Calculated properties

PET-MAD-S 1.6 (machine-learned potential) predicts that Si2CGe (space group Pmn21) (+0.75% (001) biaxial strain) has an E_strained − E_unstrained of 1.578 meV/atom and an avg. in-plane stress (+ = tension) of 2.242 GPa.

LDA gives nickelous oxide (NiO) (space group Fm-3m) (-1.5% (001) biaxial strain) (remark: not the ground state; doubtful) an E_strained − E_unstrained of 2.329 meV/atom and an avg. in-plane stress (+ = tension) of -5.908 GPa.

MACE-MPA-0 (machine-learned potential) gives AgSbTi2O6 (space group R3) (-1.5% (0001) biaxial strain) (remark: doubtful: it relaxed to a cell whose proportions differ from the given one's by over 8%) an E_strained − E_unstrained of 3.350 meV/atom and an avg. in-plane stress (+ = tension) of -2.413 GPa.

rigid-ion Morse (force field) predicts that orthorhombic barium metatitanate (+3% [010] uniaxial strain) (remark: doubtful) has an E_strained − E_unstrained of 7.771 meV/atom and a uniaxial normal stress (compression negative) of 6.315 GPa.

rigid-ion Morse (force field) gives MgZn2O3 (space group Imm2) (+2% [010] uniaxial strain) an E_strained − E_unstrained of 1.271 meV/atom and a uniaxial normal stress (compression negative) of 1.652 GPa.

PET-OMat-S (machine-learned potential) predicts that A15 Ta3Si (uniaxial [110] strain of +3%, laterally clamped) has an E_strained − E_unstrained of 13.63 meV/atom and a uniaxial normal stress (compression negative) of 8.443 GPa.

GFN1-xTB (tight binding) gives Al2GaAs3 (space group I-4m2) (+2% (110) biaxial strain) an E_strained − E_unstrained of 4.235 meV/atom and an avg. in-plane stress (+ = tension) of 1.458 GPa.

PBEsol predicts that ordered Hf0.5Ti0.5O2 (space group P21) (-1.6% (001) biaxial strain) has an E_strained − E_unstrained of 7.551 meV/atom and an avg. in-plane stress (+ = tension) of -7.077 GPa.

LDA gives GST-124 (GeSb2Te4) (space group R-3m) (+2% [1-100] uniaxial strain) an E_strained − E_unstrained of 1.193 meV/atom and a uniaxial normal stress (compression negative) of 0.628 GPa.

Stillinger-Weber (force field) gives wurtzite mercury(II) telluride (space group P63mc) (+0.75% (11-20) biaxial strain) an E_strained − E_unstrained of 0.729 meV/atom and an avg. in-plane stress (+ = tension) of 0.461 GPa.

PET-OMat-S (machine-learned potential) predicts that FeCo2NiB2 (space group Fmm2) (biaxially strained by -3% in the (100) plane, cell otherwise fixed) has an E_strained − E_unstrained of 29.26 meV/atom and an avg. in-plane stress (+ = tension) of -19.04 GPa.

PBEsol gives tetragonal silicon(IV) sulfide (space group I-42d) (uniaxial [100] strain of -4.5%, laterally clamped) an E_strained − E_unstrained of 8.204 meV/atom and a uniaxial normal stress (compression negative) of -2.828 GPa.

PBE predicts that YSc6N7 (space group C2/m) (+1% (010) biaxial strain) has an E_strained − E_unstrained of 3.180 meV/atom and an avg. in-plane stress (+ = tension) of 4.200 GPa.

GFN1-xTB (tight binding) predicts that In4AlGa3N7P (space group Pm) (+4.5% (001) biaxial strain) has an E_strained − E_unstrained of 22.87 meV/atom and an avg. in-plane stress (+ = tension) of 4.965 GPa.

PET-OMAD-S (machine-learned potential) gives ordered TaW0.5Mo0.5P2 (space group Pmm2) (-1% [100] uniaxial strain) an E_strained − E_unstrained of 0.920 meV/atom and a uniaxial normal stress (compression negative) of -2.023 GPa.

Tersoff (force field) gives gallium mononitride (GaN) (biaxially strained by +3% in the (0001) plane, cell otherwise fixed) an E_strained − E_unstrained of 29.89 meV/atom and an avg. in-plane stress (+ = tension) of 13.13 GPa.